Simulation summary

rhombohedral Zn5Se4S in R3m, F on the S site (F_S), growth conditions giving the lowest defect formation energy; r2SCAN with HSE06 band edges; formation energy (E_F = E_g/2) 0.88 eV